BaBeSiO4 (P213) was studied in r2SCAN meta-GGA, where its formation energy equals -3.18 eV/atom.
Within r²SCAN+U, lithium chromium molybdenum oxide (Li5Cr8Mo3O19) (P1) is found to have a formation energy of -2.23 eV/atom.
Ba2SnAs2Se6 (P-3) was studied in r2SCAN meta-GGA, where its formation energy equals -1.02 eV/atom.
Within GGA-PBE, YPtSi2 (Immm) is found to have a formation energy of -0.99 eV/atom.
Within r²SCAN+rVV10, Rb4SnSeCl4 (P21/m) is found to have a formation energy of -1.86 eV/atom.
CsAgAs2O6 (P1) was studied in r2SCAN meta-GGA, where its formation energy equals -1.29 eV/atom.
calcium magnesium phosphide (CaMg2P2) (P-3m1) was studied in GGA-PBE, where its formation energy equals -0.99 eV/atom.
barium copper iron oxide (Ba2CuFeO6) (P4/mmm) was studied in r2SCAN meta-GGA, where its formation energy equals -1.84 eV/atom.
Within GGA-PBE, potassium lithium beryllium fluoride (KLiBeF4) (P63) is found to have a formation energy of -3.11 eV/atom.
Th2Ti2Fe15 (R-3m) was studied in r2SCAN meta-GGA, where its formation energy equals -0.04 eV/atom.
CaThF6 (P-6m2) was studied in HSE06 hybrid DFT, where its formation energy equals -4.12 eV/atom.
Within vdW-DF3-opt2, RaBiO2Br (C2/m) is found to have a formation energy of -1.98 eV/atom.
magnesium ruthenium iridium silicide (Mg2Ru3Ir2Si3) (R-3m) was studied in r2SCAN meta-GGA, where its formation energy equals -0.59 eV/atom.
HeCoF3 (P-6) was studied in r²SCAN+U, where its formation energy equals -1.67 eV/atom.
KFeSi2O6 (Fdd2) was studied in GGA-PBE, where its formation energy equals -2.26 eV/atom.
zirconium technetium silicide (Zr2Tc3Si) (P63/mmc) was studied in r2SCAN meta-GGA, where its formation energy equals -0.55 eV/atom.
Within r2SCAN meta-GGA, Zr3C2N (Immm) is found to have a formation energy of -1.37 eV/atom.
Within r2SCAN meta-GGA, Ca2TiO2S2 (I4/mmm) is found to have a formation energy of -2.77 eV/atom.
In the lab, AgInTe2 (I-42d) shows a formation enthalpy of -123 kJ/mol, or -0.3187 eV/atom. Within r2SCAN meta-GGA, silver indium telluride (AgInTe2) (I-42d) is found to have a formation energy of -0.38 eV/atom.
Within GGA-PBE, MnP-type vanadium arsenide is found to have a formation energy of -0.50 eV/atom.
Within r2SCAN meta-GGA, gadolinium thallium nitride (Gd3TlN) (Pm-3m) is found to have a formation energy of -1.01 eV/atom.
Within GGA-PBE, tantalum iron boride (TaFeB) (P-62m) (spin-paired calculation) is found to have a formation energy of -0.63 eV/atom.
Within r²SCAN+rVV10, CsGeF3 (R3m) is found to have a formation energy of -2.65 eV/atom.
Within HSEsol, Sr2ZnWO6 (C2/m) is found to have a formation energy of -2.60 eV/atom.